Computed values

When In1 S1 Sb1 Te2 (Cm, No. 8) (in the BiSbSTe2 lattice) is calculated with GGA-PBEsol, the mean density of states in a window of roughly ±0.2 eV centred on EF is 0.505 states/eV per atom.
We ran r²SCAN on Cu1 P3 Pb1 Si1 (Cm, No. 8) (in the CuGeSiP3 lattice) and found that its mean density of states in a window of roughly ±0.4 eV centred on EF is 0.195 states/eV per atom.
We ran GGA-PBEsol on Co4 Pd1 (I4/m, No. 87) and found that its D_calc is 10.04 g/cm3, its ⟨dNN⟩ is 2.430 angstrom, its lattice parameter along the a axis is 5.627 angstrom, its cell parameter along the c axis is 3.576 angstrom and its mean distance between the palladium site and the 12 closest atoms is 2.540 angstrom.
We ran DD-r2SCANH on Na2 S1 Se3 Ta2 (P3m1, No. 156) and found that its computed VBM–CBM gap is 1.0 eV.
When Co4 Nb1 Pt1 (F-43m, No. 216) (biaxially strained by +1.5% in the (001) plane) is calculated with r²SCAN (remark: doubtful), the volume per atom is 13 Å³ per atom.
When La8P4Se2S (C2/m) (-1.6% uniaxial strain along [010]) is calculated with MACE-MPA-0 (machine-learned potential), the strain energy is 3.257 meV/atom and the σ (uniaxial, tension positive) is -2.307 GPa.
When Hf1 Pt1 Se4 (C2/m, No. 12) is calculated with rSCAN (remark: doubtful: it includes the strain energy of another functional's geometry), the formation energy per atom is -0.9 eV per atom.
We ran PET-OMat-S (machine-learned potential) on S2 Se2 Sn1 W1 (P-3m1, No. 164) (remark: doubtful: it includes the strain energy of another functional's geometry) and found that its formation energy per atom is -0.3 eV per atom.
We ran r²SCAN on Al4N2PAs (R3m) (+1.2% biaxial strain in the (11-20) plane) and found that its strain along the (11-20) plane normal is -0.749 %.
We ran SevenNet-0 (machine-learned potential) on Ir3 Mo1 (I4/mmm, No. 139) (remark: without LO-TO splitting) and found that its top zone-centre optical mode is 133 1/cm.
We ran GGA-PBEsol on TiW6Al (R-3m) and found that its C33 is 426.4 GPa, its C44 is 82.06 GPa, its VRH Poisson's ratio is 0.341, its polycrystalline longitudinal elastic wave velocity vl is 4.937 km s⁻¹, its polycrystalline transverse sound velocity is 2.428 km s⁻¹ and its elastic Debye temperature θD is 325.9 K.
When Cr2 N1 (I4_1/amd, No. 141) is calculated with r²SCAN, the computed VBM–CBM gap is 0.0 eV. When Cr2 N1 (P-31m) is measured, the band gap is 0 eV (metallic, no gap).
We ran HSE on chalcopyrite CdSiAs2 ((100) in-plane biaxial strain of -2.25%, no out-of-plane cell relaxation) and found that its computed VBM–CBM gap is 1.7 eV. As measured, unstrained CdSiAs2 (chalcopyrite, I-42d) has a band gap of 1.55 eV.
When La1 Lu2 O7 Ta1 (Cmcm, No. 63) is calculated with r2SCAN0, the onset energy of strong light absorption (abs. coeff. 10/μm) is 6.966 eV, the reflectivity at 589 nm is 10.59 %, the RI at 589 nm is 1.965, the Im(ñ) at 589 nm is 0.000, the RI at 193 nm is 2.406 and the Im(ñ) at 193 nm is 0.003.
We ran PET-OMat-S (machine-learned potential) on Au5 In4 Ni1 (C2/m, No. 12) and found that its formation energy per atom is -0.2 eV per atom.
We ran r²SCAN on B2 V1 W1 (Amm2, No. 38) and found that its volume per atom is 10 Å³ per atom.